| compound | system | method | remark | result |
|---|---|---|---|---|
| (10-10) surface of AlN with one OH group bonded to each outermost aluminum and one hydrogen atom to each outermost nitrogen | band of the C-H stretch of CH3 bonded to N (the 3rd highest in wavenumber of 3 such; one mode per cell) at the reacting site after the step O-H* + Hf(NMe2)4 → O-Hf(NMe2)3* + HNMe2, supercell cross-section 0.9 nm² | rev-vdW-DF2 | the product may have lower forms | ⟨d⟩ of the stretching bonds 1.114 Å |
| bare InP(110) | band of the C-H stretch of CH3 bonded to N (the higher in wavenumber of 2 such; one mode per cell) at the reacting site after the step SiMe3(NMe2) → SiMe3* + NMe2*, 1.5 nm² cell | r2SCAN+rVV10 | the product may have lower forms | ⟨d⟩ of the stretching bonds 1.103 Å; bond-parallel Cartesian force constant k_∥ between the two bonded atoms 27.0 eV/Å² |
| clean, 2×1-reconstructed (001) face of silicon | band of the symmetric Si-Cl stretch of Cl bonded to Si (mixed with the Ge-Si stretch of Si bonded to three Cl and Ge; one mode per cell) at the reacting site after the step SiHCl3(g) → SiCl3* + H* (at the two atoms of one dimer (bare Ge and bare Ge)), supercell cross-section 2.4 nm² | PBEsol | the product may have lower forms | ⟨d⟩ of the stretching bonds 2.057 Å |
| clean Ru(0001) | band of the symmetric W-F stretch of F bonded to W (one mode per cell) at the reacting site before the step WF4* → WF3* + F* (earlier: WF6 dissociates at its bond to F, then the fragment gives F to the face), supercell cross-section 1.0 nm² | PBEsol | - | ⟨d⟩ of the stretching bonds 1.846 Å |
| SiO2(101) (α-cristobalite, 4.9 single silanols/nm²) | band of the O-H stretch of OH bonded to Si (one mode per cell) at the reacting site after the step O-H* + SiMe3(OMe) → O-SiMe2(OMe)* + CH4, supercell cross-section 1.6 nm² | rev-vdW-DF2 | the product may have lower forms | ⟨d⟩ of the stretching bonds 0.974 Å |
| a-Al2O3 terminated by OH at an areal density of 7.2 nm⁻² | band of the symmetric Si-C stretch of CH3 bonded to Si (mixed with the Al-O stretch of O bonded to Al and Si; one mode per cell) at the reacting site after the step O-H* + SiMe3(NMe2) → O-SiMe3* + HNMe2, supercell cross-section 1.1 nm² | PBEsol | one small patch, and a learned potential made the glass; the product may have lower forms | ⟨d⟩ of the stretching bonds 1.877 Å |
| bare Ir(111) | band of the antisymmetric C-H stretch of CH2 bonded to C and Ir (one mode per cell) at the reacting site before the step ZnEt* → Zn* + Et* (earlier: ZnEt2 dissociates at its bond to Et), 1.0 nm² cell | rev-vdW-DF2 | - | ⟨d⟩ of the stretching bonds 1.103 Å |
| clean Rh(111) | band of the antisymmetric Rh-N stretch of N bonded to two C and two Rh (mixed with the skeletal bend at N bonded to two C and two Rh; one mode per cell) at the reacting site after the step SiMe3(NMe2) → SiMe3* + NMe2*, supercell cross-section 1.0 nm² | r2SCAN+rVV10 | the product may have lower forms | ⟨d⟩ of the stretching bonds 2.088 Å; bond-parallel Cartesian force constant k_∥ between the two bonded atoms 5.7 eV/Å²; contribution of the assigned motion to the band 39 % |
| clean Mo(110) | band of the Mo-C stretch of C bonded to three Mo, O and Ru (one mode per cell) at the reacting site after the step Ru(dmbd)(CO)3 → Ru(dmbd)(CO)2* + CO* (dmbd = 2,3-dimethylbutadiene), supercell cross-section 1.1 nm² | r2SCAN+rVV10 | the product may have lower forms | ⟨d⟩ of the stretching bonds 2.187 Å; bond-parallel Cartesian force constant k_∥ between the two bonded atoms 3.8 eV/Å²; contribution of the assigned motion to the band 23 % |
| hydroxyl-terminated monoclinic HfO2(-111) with 2.3 terminal and 2.3 bridged OH per nm² | band of the Hf-F stretch of F bonded to Hf and Mo (3 modes per cell) at the reacting site after the step O-H* + MoF6 → O-MoF5* + HF, supercell cross-section 1.3 nm² | r2SCAN+rVV10 | other bonds also changed, which the equation doesn't show; the product may have lower forms | ⟨d⟩ of the stretching bonds 2.083 Å; bond-parallel Cartesian force constant k_∥ between the two bonded atoms 7.7 eV/Å² |
| (110) surface of GaAs with one OH group bonded to each outermost gallium and one hydrogen atom to each outermost arsenic | band of the O-H stretch of weakly hydrogen-bonded OH bonded to Ga (one mode per cell) at the reacting site after the step O-H* + SiMe3(NMe2) → O-SiMe3* + HNMe2, supercell cross-section 1.4 nm² | rev-vdW-DF2 | the product may have lower forms | ⟨d⟩ of the stretching bonds 0.974 Å |
| Si0.5Ge0.5(100) dimer row with OH on Si and H on Ge in every dimer, alternating side to side | band of the O-H stretch of hydrogen-bonded OH bonded to Si (2 modes per cell) at the reacting site after the step O-H* + MoO2Cl2 → O-MoO2Cl* + HCl, supercell cross-section 1.2 nm² | rev-vdW-DF2 | one random arrangement of the alloy; the product may have lower forms | ⟨d⟩ of the stretching bonds 0.980 Å |
| NH2/NH-terminated β-Si3N4(0001) (6.0 NH2 nm⁻², 6.0 NH nm⁻²) | band of the Si-N stretch of NH2 bonded to Si (the higher in wavenumber of 2 such; 2 modes per cell) at the reacting site after the step N-H* + Hf(NEtMe)4 → N-Hf(NEtMe)3* + HNEtMe, supercell cross-section 1.5 nm² | rev-vdW-DF2 | the product may have lower forms | ⟨d⟩ of the stretching bonds 1.729 Å |
| a-InGaZnO4 terminated by OH at an areal density of 6.9 nm⁻² | band of the Si-O stretch of O bonded to Ga and Si (mixed with the Si-O stretch of OH bonded to Si; one mode per cell) at the reacting site after the step O-Si(SiCl3)Cl2* + H2O → O-Si(SiCl3)Cl(OH)* + HCl (earlier: Si2Cl6 binds at O-H and loses Cl as HCl; SiCl3 = trichlorosilyl), supercell cross-section 1.2 nm² | PBEsol | one small patch, and a learned potential made the glass; another conformer than in r2SCAN+rVV10; the product may have lower forms | ⟨d⟩ of the stretching bonds 1.615 Å |
| otherwise H-covered Ge(110) | band of the Ge-H stretch of GeH bonded to three Ge (one mode per cell) beside the reacting site before the step SiH3CH3(g) → SiH2CH3* + H* (at two bonded surface atoms (bare Ge and bare Ge)), 1.4 nm² cell | r2SCAN+rVV10 | - | ⟨d⟩ of the stretching bonds 1.550 Å; bond-parallel Cartesian force constant k_∥ between the two bonded atoms 14.3 eV/Å² |
| clean GaN(10-10) slab | band of the Ga-N stretch of N bonded to two C and Ga (mixed with the antisymmetric Ga-N stretch of N bonded to three Ga and Si; one mode per cell) at the reacting site after the step SiMe3(NMe2) → SiMe3* + NMe2*, supercell cross-section 1.0 nm² | r2SCAN+rVV10 | the product may have lower forms | ⟨d⟩ of the stretching bonds 1.871 Å; bond-parallel Cartesian force constant k_∥ between the two bonded atoms 14.3 eV/Å²; contribution of the assigned motion to the band 37 % |
| MgO(111) with a bridging OH density of 13.1 nm⁻² | band of the antisymmetric Hf-N stretch of N bonded to two C and Hf (mixed with the rock of CH3 bonded to N; one mode per cell) at the reacting site after the step O-H* + Hf(NMe2)4 → O-Hf(NMe2)3* + HNMe2, supercell cross-section 0.9 nm² | rev-vdW-DF2 | the product may have lower forms | ⟨d⟩ of the stretching bonds 2.135 Å |
| clean Cu(110) | band of the symmetric Cu-O stretch of O bonded to two Cu and Mo (one mode per cell) at the reacting site after the step MoO2Cl2 → MoO2Cl* + Cl*, supercell cross-section 1.1 nm² | PBEsol | the product may have lower forms | ⟨d⟩ of the stretching bonds 2.040 Å |
| O/W(110) (2×1), 0.5 ML in threefold hollow sites | band of the antisymmetric C-H stretch of CH3 bonded to N (3 modes per cell) at the reacting site after the step SiMe3(NMe2) → SiMe3* + NMe2*, supercell cross-section 1.1 nm² | rev-vdW-DF2 | the product may have lower forms | ⟨d⟩ of the stretching bonds 1.104 Å |